Simulation summary

(101) surface of α-cristobalite SiO2 with a single-silanol density of 4.9 nm⁻², etch step (*O)SiF3 + HCl(g) + H2O(g) → *OH + H2O(g) + SiClF3(g) (HCl breaking the last Si-O back bond, with H2O as the proton's relay; once the site has reacted with 2 HF), 1.63 nm² cell by rev-vdW-DF2//r2SCAN+rVV10 (remark: r2SCAN+rVV10 missed its lab check on barriers; a higher saddle may lie on the way; the saddle covers only a later part of the step; the saddle covers only part of the step; the saddle may be that of another motion) -> ΔE‡_rev (adsorbed products → TS) 0.33 eV
Sn_6/(2×1)-O/Mo(110) (θ_O = 0.5 ML, O at 3-fold hollow sites), lowest flat-lying form by r2SCAN+rVV10 -> r_min(Sn-Sn) within the cluster 2.90 Å, minimum distance to surface O atoms 2.17 Å, total Bader charge of the cluster 1.93 e, sum of the Hirshfeld spin moments of the cluster atoms 0.0 Bohr magnetons, cluster–support adhesion energy, E_adh (gas-phase cluster fixed in the adsorbed geometry as reference, positive for binding) 11.17 eV
hydroxylated monoclinic HfO2(001), with 7.6 bridging OH per nm², N atom (in C11H24HfN3; bonded to H, 2 C and Hf; donating an H bond to O) of reacted HfCp(NMe2)3 (turned into C11H24HfN3 (with H from the slab, on Hf and O)), coverage 0.95 per nm² by HSE06 ΔSCF on r2SCAN+rVV10 geometries (remark: not checked against measurements; other products may be lower) -> N 1s core-level shift (CLS) vs. N bonded to 2 C and Hf in gas-phase CpHf(NMe2)3, averaged over 3 such atoms 2.18 eV
N2H4* decomposition to NH2NH* + H* over Ir(211) in the presence of coadsorbed ethylcyclopentadienyl (EtCp) at 1.6 nm⁻², 1.82 nm² cell by harmonic transition-state theory on rev-vdW-DF2 (remark: this method missed its lab check on clean surfaces' barriers) -> log10 k_fwd (s⁻¹) at 200 °C 8.7, log10 k_fwd (s⁻¹) at 300 °C 9.4, log10 k_fwd (s⁻¹) at 400 °C 9.9, log10(k_rev/s⁻¹) at 300 °C, per site at unit coverages 1.8
amorphous multicomponent oxide with In, Ga and Zn cations in a mole ratio of 3:2:1, O atom (neighbours Ga at 1.85 Å (which has 3 O), Zn at 1.93 Å (4 O), In at 2.11 Å (5 O); 3.3 Å from the defect) at an O vacancy holding one H (charge 0; as H on metal; the missing O was bonded to 2 In, 1 Ga and 1 Zn; nearest metals Zn at 1.9 Å, Ga at 2.0 Å, In at 2.5 Å, In at 3.0 Å and In at 3.6 Å) by LAK on r2SCAN geometries (remark: not checked against measurements; a learned potential made the glass; it may ionize in a larger cell; this form is never the stable one in HSE06) -> Fermi contact coupling A_iso of ¹⁷O -108 MHz, smallest-magnitude principal component of the oxygen-17 hyperfine interaction -98.0 MHz, intermediate-magnitude principal component of the oxygen-17 hyperfine interaction -98.0 MHz, largest-magnitude principal component of the oxygen-17 hyperfine interaction -127 MHz
the reaction CH3OH* → CH3O* + H* on Ru(10-15) precovered with 8.9 O per nm², 1.35 nm² cell by RPBE//rev-vdW-DF2 (remark: not checked against measurements; the layer rearranges into a higher form than its reference, and a lower one may exist; the search may have missed a lower arrangement of the layer) -> ΔE_r (each adsorbed species calculated separately) 0.44 eV
amorphous multicomponent oxide with In, Ga and Zn cations in a mole ratio of 2:1:3, Ga atom (bonded to 4 O; 2.90 Å from the defect) at an O vacancy (charge +2; the missing O was bonded to 2 In and 1 Zn; nearest metals In at 2.3 Å, In at 2.5 Å, Zn at 2.8 Å, Ga at 2.9 Å and Ga at 3.0 Å) by r2SCAN (remark: such values missed their lab check; a learned potential made the glass) -> nuclear quadrupole coupling constant C_Q of ⁷¹Ga 12.5 MHz, electric-field-gradient (EFG) asymmetry η 0.78
aqueous binding of C4H4O6²⁻ to [Ba(H2O)9]²⁺ yielding [Ba(C4H4O6)(H2O)6] + 3 H2O, ligand, in any protonation state: L-tartrate by r2SCAN-D4/SMD//B3LYP-D4 with no outer waters (remark: the same calculation in ωB97M-V/SMD missed its lab check; the method's mean absolute error on like measurements is 10.1 log units) -> decadic logarithm of the complexation constant at 25 °C 4.3
Pt/V(110), single adatom at a close-packed step by RPBE (remark: the same calculation in r2SCAN+rVV10 missed its lab check on barriers; the program warned about an electronic state) -> upper-terrace surface diffusion activation energy, hop mechanism 0.427 eV, hopping barrier for interlayer transport down the step, measured from the upper-edge site 1.162 eV, step-down diffusion barrier via atomic exchange, relative to the upper-edge site 0.360 eV
Mg3CdTe4 (P-43m), germanium incorporated on the cadmium sublattice (Ge_Cd), an ordered alloy by r2SCAN+rVV10 with HSE06 band edges -> maximum stable charge state 2 e, q_min (lowest stable charge state) 0.00 e
gas-phase DEA channel Cr(CO)4(PF3) + e⁻ → Cr(CO)4 + PF3⁻ by PBE0-D3(BJ)//ωB97X-D3(BJ) (remark: not checked against measurements) -> thermochemical threshold at 0 K 1.84 eV
polar orthorhombic (Pca21) HfO2 with Sc on 6.25% of the cation sites and V on 6.25% of the cation sites, stress-free, one quasi-random Hf28Sc2V2O64 cell, uniform polarization reversal through the tetragonal structure by r2SCAN+rVV10 (remark: not checked against measurements; the tetragonal structure is distorted) -> polarisation switching barrier 32.9 meV per formula unit, energy of the polarization-reversed state with respect to the starting state, for a fixed dopant arrangement -1.0 meV per formula unit, ferroelectric polarization P_s along c, half of the total reversal 2P_s 44.9 μC cm⁻²